1. chalcopyrite silver indium telluride: AMSET without the carriers' screening of phonons (r²SCAN's bands fitted to HSE06's, with spin-orbit coupling) share of polar phonons in the pure crystal's scattering of holes at 300 K 93 %, ratio of the best axis's peak power factor with holes at 300 K by AMSET to the worst axis's at that doping 1.1, peak power factor with holes at 300 K by AMSET along the best axis 10.5 μW/(cm K²), conductivity with 10¹⁹ holes per cm³ at 300 K by AMSET 110 S/cm, mobility with 10¹⁹ holes per cm³ at 300 K by AMSET 69 cm²/(V s)
2. Pb<sub>2</sub>PoTe [Fd-3m, No. 227], temperature: 300, bands: hse06, carriers: holes, doping: 19: AMSET without the carriers' screening of phonons (r²SCAN's bands fitted to HSE06's, with spin-orbit coupling) share of polar phonons in the pure crystal's scattering of holes at 300 K 92 %, rate at which polar phonons scatter holes in the pure crystal at 300 K 30.4 per ps, conductivity with 10¹⁹ holes per cm³ at 300 K by AMSET 771 S/cm, Seebeck coefficient with 10¹⁹ holes per cm³ at 300 K by AMSET 311 μV/K
3. 1T-SnSe2 [P-3m1], temperature: 300, carriers: holes, doping: 20: r2SCAN meta-GGA share of polar phonons in the pure crystal's scattering of holes at 300 K 83 %, rate at which polar phonons scatter holes in the pure crystal at 300 K 72.0 per ps, holes' deformation potential 2.5 eV, electronic permittivity, as AMSET was given it 9.2
4. KAg3Sn4Ge3Si3As12 [P1]: AMSET without the carriers' screening of phonons (r²SCAN's bands fitted to HSE06's, with spin-orbit coupling) share of polar phonons in the pure crystal's scattering of holes at 300 K 87 %, ratio of the best axis's peak power factor with holes at 300 K by AMSET to the worst axis's at that doping 3.8, peak power factor with holes at 300 K by AMSET along the best axis 34.5 μW/(cm K²), conductivity with 10¹⁹ holes per cm³ at 300 K by AMSET 99 S/cm, mobility with 10¹⁹ holes per cm³ at 300 K by AMSET 62 cm²/(V s)
5. rubidium auride (RbAu) [Fm-3m, No. 225], temperature: 300, bands: hse06, carriers: holes, doping: 19: AMSET without the carriers' screening of phonons (r²SCAN's bands fitted to HSE06's, with spin-orbit coupling) share of polar phonons in the pure crystal's scattering of holes at 300 K 72 %, rate at which polar phonons scatter holes in the pure crystal at 300 K 312.7 per ps, Seebeck coefficient with 10¹⁹ holes per cm³ at 300 K by AMSET 449 μV/K
6. KSrBiTeO<sub>6</sub> [P2<sub>1</sub>, No. 4], temperature: 300, bands: hse06, carriers: holes, doping: 19: AMSET (r²SCAN's bands fitted to HSE06's, with spin-orbit coupling) share of polar phonons in the pure crystal's scattering of holes at 300 K 92 %, rate at which polar phonons scatter holes in the pure crystal at 300 K 146.9 per ps, conductivity with 10¹⁹ holes per cm³ at 300 K by AMSET 18 S/cm, Seebeck coefficient with 10¹⁹ holes per cm³ at 300 K by AMSET 377 μV/K
7. arsenic telluride (As<sub>2</sub>Te<sub>3</sub>) [P2<sub>1</sub>/c, No. 14], temperature: 300, bands: hse06, carriers: holes, doping: 19: AMSET without the carriers' screening of phonons (r²SCAN's bands fitted to HSE06's, with spin-orbit coupling) share of polar phonons in the pure crystal's scattering of holes at 300 K 76 %, rate at which polar phonons scatter holes in the pure crystal at 300 K 27.0 per ps, conductivity with 10¹⁹ holes per cm³ at 300 K by AMSET 120 S/cm, Seebeck coefficient with 10¹⁹ holes per cm³ at 300 K by AMSET 343 μV/K
8. AgScSe2 [P-3m1]: AMSET without the carriers' screening of phonons (r²SCAN's bands fitted to HSE06's, with spin-orbit coupling) share of polar phonons in the pure crystal's scattering of holes at 300 K 98 %, ratio of the best axis's peak power factor with holes at 300 K by AMSET to the worst axis's at that doping 2.0, peak power factor with holes at 300 K by AMSET along the best axis 3.4 μW/(cm K²), conductivity with 10¹⁹ holes per cm³ at 300 K by AMSET 113 S/cm, mobility with 10¹⁹ holes per cm³ at 300 K by AMSET 70 cm²/(V s)
9. LiLuSn [F-43m, No. 216], temperature: 300, bands: hse06, carriers: holes, doping: 19: AMSET without the carriers' screening of phonons (r²SCAN's bands fitted to HSE06's, with spin-orbit coupling) share of polar phonons in the pure crystal's scattering of holes at 300 K 59 %, rate at which polar phonons scatter holes in the pure crystal at 300 K 65.5 per ps, Seebeck coefficient with 10¹⁹ holes per cm³ at 300 K by AMSET 555 μV/K
10. SnGe2Si [I-42d]: AMSET without the carriers' screening of phonons (r²SCAN's bands fitted to HSE06's, with spin-orbit coupling) share of polar phonons in the pure crystal's scattering of holes at 300 K 70 %, ratio of the best axis's peak power factor with holes at 300 K by AMSET to the worst axis's at that doping 1.1, peak power factor with holes at 300 K by AMSET along the best axis 38.0 μW/(cm K²), conductivity with 10¹⁹ holes per cm³ at 300 K by AMSET 624 S/cm, mobility with 10¹⁹ holes per cm³ at 300 K by AMSET 390 cm²/(V s)
11. Pb3Ge10Te10S3 [R3], temperature: 300, bands: hse06, carriers: holes, doping: 19: AMSET without the carriers' screening of phonons (r²SCAN's bands fitted to HSE06's, with spin-orbit coupling) share of polar phonons in the pure crystal's scattering of holes at 300 K 67 %, rate at which polar phonons scatter holes in the pure crystal at 300 K 39.4 per ps, Seebeck coefficient with 10¹⁹ holes per cm³ at 300 K by AMSET 343 μV/K
12. CuSbTe2 [P3m1], temperature: 300, bands: hse06, carriers: holes, doping: 19: AMSET without the carriers' screening of phonons (r²SCAN's bands fitted to HSE06's, with spin-orbit coupling) share of polar phonons in the pure crystal's scattering of holes at 300 K 91 %, rate at which polar phonons scatter holes in the pure crystal at 300 K 42.2 per ps, conductivity with 10¹⁹ holes per cm³ at 300 K by AMSET 215 S/cm, Seebeck coefficient with 10¹⁹ holes per cm³ at 300 K by AMSET 281 μV/K